Calculated properties

Calculations on Na5InS4 [P2_1/m, monoclinic] (ε_biax = +0.75% in the (010) plane) with DFT (PBEsol) yield an electron band mass of 0.27 m₀.
With WC, we obtain for BaSrPb2O6 [Imm2] (+4.5% shear strain between [100] and [010]) an electron band mass of 0.46 m₀.
With DFT (PBEsol), we obtain for Cu2InScO4 [P-31m, trigonal] an electron band mass of 0.62 m₀.
With revPBE, we obtain for Zr3Si3N8 [R3, rhombohedral] an electron band mass of 0.97 m₀.
Calculations on ordered PbMo0.5W0.5O4 [I-4, tetragonal] (-3% strain along [110], no Poisson relaxation) with DFT (PBEsol) (remark: doubtful) yield an electron band mass of 1.13 m₀.
Calculations on zinc-blende GaP [F-43m] with PBEsol+D3(BJ) yield an electron band mass of 0.29 m₀. In the lab, it shows an electron mass of 0.25 m_e (n-type, cyclotron mass, B along [100], pulsed-field cyclotron resonance).
Calculations on Si2GeN4 [P2_1/m, monoclinic] (+2% [100] uniaxial strain) with DFT-LDA (remark: doubtful) yield an electron band mass of 0.54 m₀.
Calculations on GaAlO3 [R3m, rhombohedral] with DFT (PBE) yield an electron band mass of 0.28 m₀.
With DFT (PBEsol), we obtain for InB2N3 [P3m1, trigonal] (-3.6% [0001] uniaxial strain) an electron band mass of 0.49 m₀.
With DFT (PBE), we obtain for beta-TaNO [P2_1/c, monoclinic] an electron band mass of 0.81 m₀.
With r2SCAN meta-GGA, we obtain for SrPbHf2O6 [P4/mmm] (remark: doubtful) an electron band mass of 0.81 m₀.
Calculations on SnPtS4 [P-3m1] (+1% biaxial strain in the (0001) plane) with DFT-LDA (remark: doubtful: the gap is so narrow that the bands may be inverted) yield an electron band mass of 0.37 m₀.
Calculations on LiNO3 [R3m, rhombohedral] with PBE+D3 yield an electron band mass of 2.06 m₀.
Calculations on ordered In0.2Ga0.6Al0.2P [R3m, rhombohedral] (ε_biax = +1.5% in the (0001) plane) with DFT (PBEsol) yield an electron band mass of 0.16 m₀.
Calculations on BaCaTiO4 [I4mm, tetragonal] with PBE+U (remark: doubtful) yield an electron band mass of 0.76 m₀.
With DFT (PBE), we obtain for YNbO4 [P-4m2] (remark: doubtful) an electron band mass of 0.61 m₀.
Calculations on MgCd2Zn3Se6 [P31m] (+2.4% uniaxial strain along [1-100]) with DFT (PBEsol) yield an electron band mass of 0.10 m₀.
With DFT-LDA, we obtain for ordered Sb2S1.5Se1.5 [Pm, monoclinic] (+0.5% [010] uniaxial strain) an electron band mass of 0.38 m₀.
With DFT (PBE), we obtain for ordered PbHf0.5Ti0.5O3 [P4/mmm, tetragonal] (remark: doubtful) an electron band mass of 0.79 m₀.
Calculations on BiInSe2Te [R3m, rhombohedral] with PBEsol+D3 yield an electron band mass of 0.15 m₀.
With rev-vdW-DF2, we obtain for beta-ZrNI (ε_biax = -0.5% in the (0001) plane) an electron band mass of 0.88 m₀.
Calculations on ilmenite-type MnGeO3 [R-3] with LAK yield an electron band mass of 0.33 m₀.
Calculations on Cs2PtBr6 [Fm-3m, cubic] with GLLB-SC yield an electron band mass of 0.83 m₀.
With DFT (PBEsol), we obtain for ScGa2AlO6 [R3] (+2.4% uniaxial strain along [0001]) an electron band mass of 0.37 m₀.
With DFT (PBEsol), we obtain for In2GaYN4 [Pm] (-2% uniaxial strain along [001]) an electron band mass of 0.12 m₀.
With DFT-LDA, we obtain for GaAs an electron band mass of 0.03 m₀. Experiment gives GaAs (F-43m) an electron mass of 0.068 m_e (zincblende).
Calculations on Li2CuTeS3I [Cm, monoclinic] ((010) plane strained biaxially by +2%, remaining dimensions unchanged) with DFT (PBE) yield an electron band mass of 0.41 m₀.
With DFT-LDA, we obtain for Ga4Al2P3As3 [P3m1, trigonal] (+1% [11-20] uniaxial strain) an electron band mass of 0.11 m₀.
Calculations on LaLuSi2O7 [C2, monoclinic] with DFT (PBEsol) yield an electron band mass of 0.51 m₀.
With r2SCAN meta-GGA, we obtain for WPbSi2O8 [Pm, monoclinic] (remark: doubtful) an electron band mass of 1.61 m₀.
With r²SCAN+D3(BJ), we obtain for ordered AlP0.5As0.5 [P3m1, trigonal] (+3% strain along [0001], no Poisson relaxation) an electron band mass of 0.33 m₀.
With DFT-LDA, we obtain for ordered WS0.75Se1.25 [Pm, monoclinic] (+3.6% shear, axes [010] and [001]) (remark: doubtful) an electron band mass of 0.46 m₀.